DFT results

| Crystal | Space group | System | Method | Remark | Result |
|---|---|---|---|---|---|
| AuPSr | I-4m2 | - | r2SCAN | - | density of states N(E) averaged over approximately EF ± 0.4 eV 0.179 states/eV per atom |
| Ir3Nb | P63/mmc | - | HSE12 | - | density of states N(E) averaged over approximately EF ± 0.4 eV 0.244 states/eV per atom |
| SrNiRuSi2 | I-4m2 | - | LDA | - | density of states N(E) averaged over approximately EF ± 0.4 eV 0.460 states/eV per atom |
| CrMoP2 | P-6m2 | periodic 4/4 multilayer | r²SCAN+rVV10 | - | density of states N(E) averaged over approximately EF ± 0.4 eV 0.491 states/eV per atom |
| CuGa2HfNi3Ti | P3m1 | periodic 2/2 multilayer | r2SCAN | - | density of states N(E) averaged over approximately EF ± 0.4 eV 0.493 states/eV per atom |
| AgCo4Ni | Amm2 | - | vdW-DF-cx | - | density of states N(E) averaged over approximately EF ± 0.4 eV 1.066 states/eV per atom; electron spin polarization in an energy window around EF -67.89 %; maximum spin magnetic moment on a single atom 1.638 Bohr magnetons |
| Se3TaTe | Ama2 | - | HSE06 | - | density of states N(E) averaged over approximately EF ± 0.4 eV 0.230 states/eV per atom |
| BaMg2Pt | Cmcm | - | PBEsol | - | density of states N(E) averaged over approximately EF ± 0.4 eV 0.546 states/eV per atom |
| ZrGe2 (zirconium digermanide) | Cmcm | - | r2SCAN | - | density of states N(E) averaged over approximately EF ± 0.4 eV 0.278 states/eV per atom |
| ordered Zr0.5Ti0.5Ir2Cu | P4/mmm | periodic 1/1 multilayer | vdW-DF-cx | doubtful: the average over energy may be far from the value at the Fermi level itself, and can even change the other way | density of states N(E) averaged over approximately EF ± 0.4 eV 0.721 states/eV per atom |
| CaH2Li4P2Pb | Amm2 | periodic 1/1 multilayer | SCAN | - | density of states N(E) averaged over approximately EF ± 0.4 eV 0.077 states/eV per atom |
| ordered Ta0.25Nb0.75Ni | I4mm | - | LDA | - | density of states N(E) averaged over approximately EF ± 0.4 eV 0.686 states/eV per atom |
| AuNi8Sc2Zn | P-4m2 | periodic 1/1 multilayer | MS2 | - | density of states N(E) averaged over approximately EF ± 0.4 eV 0.712 states/eV per atom |
| Cr3Sn2V3 | R-3 | periodic 2/2 multilayer | r²SCAN+rVV10 | - | density of states N(E) averaged over approximately EF ± 0.4 eV 0.679 states/eV per atom |
| Ga2VZn | I-4m2 | - | WC | - | density of states N(E) averaged over approximately EF ± 0.4 eV 0.548 states/eV per atom |
| CoGe2NiZr2 | P21/c | periodic 2/2 multilayer | optB88-vdW | - | density of states N(E) averaged over approximately EF ± 0.4 eV 0.666 states/eV per atom |
| TiW2N | P4/nmm | - | PBEsol | - | density of states N(E) averaged over approximately EF ± 0.4 eV 0.584 states/eV per atom |
| CuNi2 | P-3m1 | - | r2SCAN | - | density of states N(E) averaged over approximately EF ± 0.4 eV 0.960 states/eV per atom; electron spin polarization in an energy window around EF -67.16 %; maximum spin magnetic moment on a single atom 0.710 Bohr magnetons |
| NiGe2 | Pnnm | - | PBEsol | - | density of states N(E) averaged over approximately EF ± 0.4 eV 0.386 states/eV per atom; VRH shear modulus G 58.17 GPa; modulus of elasticity (Hill average) 150.8 GPa; Γ-point frequency of the computational cell's topmost phonon branch 278.8 cm-1; νH 0.296; isotropic aggregate VP 5.181 km s⁻¹ |
| SrAlBi2 | P4/mmm | - | PBEsol | - | density of states N(E) averaged over approximately EF ± 0.4 eV 0.426 states/eV per atom; VRH shear modulus G 21.20 GPa; modulus of elasticity (Hill average) 54.91 GPa; C11 67.80 GPa; C12 39.15 GPa; C13 31.89 GPa |
| ordered Al0.5Ga0.5Te | P4/nmm | periodic 4/4 multilayer | MN15-L | - | density of states N(E) averaged over approximately EF ± 0.4 eV 0.414 states/eV per atom |
| AlMo2N | P-6m2 | - | AM05 | - | density of states N(E) averaged over approximately EF ± 0.4 eV 0.670 states/eV per atom |
| MoPtSi | Pnma | - | WC | - | density of states N(E) averaged over approximately EF ± 0.4 eV 0.659 states/eV per atom |
| MnTa2V | P4/mmm | - | LDA | - | density of states N(E) averaged over approximately EF ± 0.4 eV 0.918 states/eV per atom |